{"formula": "Pb2WTiO6", "sg": "#12", "xc": "HSE06 hybrid DFT", "enthalpy of formation [eV/atom]": -1.86}
{"formula": "Ga5Sb2AsS3", "sg": "#25", "xc": "r2SCAN+SOC", "electron band mass [m0]": 0.22}
{"formula": "Ta2CrGe3C6", "sg": "#156", "xc": "MGGAC", "density of states within about 0.4 eV of the Fermi energy [states/eV per atom]": 0.252, "spin polarisation near the Fermi level [%]": -2.11, "maximum local spin moment [Bohr magnetons]": 2.480}
{"formula": "TiSn2S3Se3", "sg": "#146", "case": "+2% strain applied along the [11-20] axis", "xc": "MS-PBEl", "calculated band gap Eg [eV]": 0.24}
{"formula": "Ir3Ni", "sg": "#166", "xc": "MACE-MPA-0 (machine-learned potential)", "bulk modulus B0 [GPa]": 343}
{"formula": "CdFeRh4Al2", "sg": "#123", "xc": "DFT (PBEsol)", "lowest zone-centre optic mode frequency (negative when imaginary) [cm⁻¹]": 112.4}
{"formula": "Al2Ni", "sg": "#140", "xc": "DFT (PBEsol)", "volume per atom [Å³/atom]": 13.6}
{"formula": "AsS2", "sg": "#12", "xc": "DSH", "calculated band gap Eg [eV]": 1.60}
{"formula": "HfTiN2H2", "sg": "#99", "xc": "DFT-LDA", "density of states within about 0.2 eV of the Fermi energy [states/eV per atom]": 0.096}
{"formula": "Ti4ZrS10", "sg": "P-3m1", "xc": "r2SCAN+D3(BJ)", "calculated band gap Eg [eV]": 0.31}
{"formula": "YbI2", "sg": "#58", "xc": "MACE-MPA-0 (machine-learned potential)", "shear modulus (VRH average) [GPa]": 9.72, "isotropic Young's modulus in the Voigt–Reuss–Hill (VRH) scheme [GPa]": 24.76, "Poisson's ratio (Voigt–Reuss–Hill average)": 0.274, "longitudinal wave velocity of the polycrystalline aggregate [km/s]": 2.336, "shear sound speed (polycrystalline) [km/s]": 1.304, "θD^el [K]": 125.0}
{"formula": "Ba2Sr2Se3Te", "sg": "Pmmm", "case": "+1% biaxial strain in the (001) plane", "xc": "HSE06 hybrid DFT", "volume per atom [Å³/atom]": 36.1}